DFT results

| crystal | space group | case | functional | remark | formation enthalpy [eV] |
|---|---|---|---|---|---|
| AuCu₅Sn₅Bi | #1 | neutral missing Cu atom (VCu) (site 3 of 5), pure-element reservoirs, 24-atom supercell | r2SCAN+SOC | doubtful: it includes the strain energy of another functional's geometry | 0.2 |
| UNi₄Al | #216 | neutral U-on-Ni antisite defect (UNi), pure-element reservoirs, 24-atom supercell | DFT-PBEsol | - | 1.7 |
| Pb₃SnSSe₃ | #38 | neutral S-on-Sn antisite defect (SSn), pure-element reservoirs, 32-atom supercell | optB86b-vdW | doubtful: it includes the strain energy of another functional's geometry | 2.2 |
| CaAsN | P21/m | neutral N vacancy, 48-atom cell, from the pure elements | r2SCAN+D3(BJ) | - | 0.8 |
| Pd15AuSn4 | P4/mmm | neutral Pd vacancy (site 1 of 6), 40-atom cell, from the pure elements | r2SCAN+SOC | doubtful: it includes the strain energy of another functional's geometry | 1.2 |
| ordered W₀.₅Mo₂.₅Ir₂Pt | #25 | neutral W-on-Pt antisite defect (WPt) (site 1 of 2), pure-element reservoirs, 48-atom supercell | DFT-HSE06 | doubtful: it includes the strain energy of another functional's geometry | 1.7 |
| Ga₆AlAs₄Sb₃ | #8 | neutral Al-on-Sb antisite defect (AlSb) (site 2 of 3), pure-element reservoirs, 42-atom supercell | DFT-r2SCAN | doubtful: it includes the strain energy of another functional's geometry | 1.4 |
| BaFe₂Al₉ | #191 | neutral missing Al atom (VAl) (10-fold site), pure-element reservoirs, 24-atom supercell | MACE-MPA-0 (machine-learned potential) | - | 1.8 |
| PdRh2S4 | I41/amd | neutral Rh-on-S antisite, 28-atom cell, from the pure elements | r2SCAN+rVV10 | - | 3.5 |
| ordered In₀.₅Al₀.₅P₀.₂₅Sb₀.₇₅ | #115 | neutral Sb-on-P antisite defect (SbP), pure-element reservoirs, 32-atom supercell | DFT-HSE06 | doubtful: it includes the strain energy of another functional's geometry | 0.1 |
| BaPt₂Ga₂ | #129 | neutral missing Pt atom (VPt) (5-fold site), pure-element reservoirs, 30-atom supercell | DFT-HSE06 | doubtful: it includes the strain energy of another functional's geometry | 2.2 |
| Co₅Pd₄Ni₃ | #8 | neutral Co-on-Pd antisite defect (CoPd) (next to 4 Co, 2 Ni and 6 Pd), pure-element reservoirs, 36-atom supercell | DFT-r2SCAN | doubtful: it includes the strain energy of another functional's geometry | -0.2 |
| YCu4Ga8 | C2/m | neutral Cu vacancy, 26-atom cell, from the pure elements | MACE-MPA-0 (machine-learned potential) | - | 0.2 |
| ScNi₂P₂ | #164 | neutral Ni-on-P antisite defect (NiP), pure-element reservoirs, 30-atom supercell | DFT-HSE06 | doubtful: it includes the strain energy of another functional's geometry | 3.0 |
| In₄Ga₃Sb₇ | #44 | neutral missing Ga atom (VGa) (site 2 of 3), pure-element reservoirs, 28-atom supercell | MACE-MPA-0 (machine-learned potential) | - | 1.5 |
| ordered In₀.₂Ga₀.₈P₀.₈As₀.₂ | #160 | neutral P-on-Ga antisite defect (PGa) (site 4 of 4), pure-element reservoirs, 30-atom supercell | OFR2 | doubtful: it includes the strain energy of another functional's geometry | 2.8 |
| Ta₆W₅Ru | #71 | neutral missing W atom (VW) (site 1 of 3), pure-element reservoirs, 24-atom supercell | SOGGA | doubtful: it includes the strain energy of another functional's geometry | 3.3 |
| Ta₅VCN₅ | #156 | neutral C-on-N antisite defect (C_N) (site 1 of 5), pure-element reservoirs, 48-atom supercell | DFT-HSE06 | doubtful: it includes the strain energy of another functional's geometry | 1.8 |
| Ca₂PtNiN | #123 | neutral Ca-on-Pt antisite defect (CaPt), pure-element reservoirs, 30-atom supercell | DFT-PBEsol | - | 2.0 |
| La₂NiN₂ | #139 | neutral missing N atom (VN), pure-element reservoirs, 25-atom supercell | r2SCAN+rVV10 | - | 3.3 |
| Rb₂ZnGe | #63 | neutral interstitial Rb (Rbᵢ), pure-element reservoirs, 32-atom supercell | DFT-r2SCAN | - | 2.0 |
| AuCu7Sn8 | P2/m | neutral H interstitial, 32-atom cell, from the pure elements | r2SCAN+SOC | doubtful: it includes the strain energy of another functional's geometry | 0.9 |
| KB2TaO6 | Pmn21 | neutral B vacancy, 40-atom cell, from the pure elements | MACE-MPA-0 (machine-learned potential) | - | 8.2 |
| Nb₂CN | #36 | neutral missing Nb atom (VNb), pure-element reservoirs, 32-atom supercell | r2SCAN+SOC | doubtful: it includes the strain energy of another functional's geometry | 4.2 |
| Sc₅PtPd₂ | #69 | neutral Sc-on-Pt antisite defect (ScPt), pure-element reservoirs, 32-atom supercell | DFT-HSE06 | doubtful: it includes the strain energy of another functional's geometry | 3.8 |
| ordered Sr₀.₅Ca₀.₅TiO₃ | #121 | neutral missing O atom (VO) (site 2 of 2), pure-element reservoirs, 40-atom supercell | DFT-PBEsol | doubtful | 5.5 |
| CaPd₂GeSi | #129 | neutral Pd-on-Ca antisite defect (PdCa), pure-element reservoirs, 30-atom supercell | optB88-vdW | doubtful: it includes the strain energy of another functional's geometry | 2.5 |
| AcZn2PN4 | I-42m | neutral N vacancy, 32-atom cell, from the pure elements | DFT-PBEsol | - | 3.3 |
| InGa₄AlSb₆ | #6 | neutral missing Ga atom (VGa) (site 3 of 4), pure-element reservoirs, 24-atom supercell | DFT-HSE06 | doubtful: it includes the strain energy of another functional's geometry | 3.0 |
| GeSi₅ | #3 | neutral missing Ge atom (VGe), germanium-rich, 48 atoms/cell | PET-OMat-S (machine-learned potential) | - | 3.5 |
| TiCo2Al3 | P4/mmm | neutral Ti-on-Co antisite, 24-atom cell, from the pure elements | DFT-r2SCAN | - | 1.9 |
| PbZnTe₂ | - | neutral missing Pb atom (VPb) in a sheet, pure-element reservoirs, 36-atom supercell | DFT-HSE06 | doubtful: it includes the strain energy of another functional's geometry | 2.6 |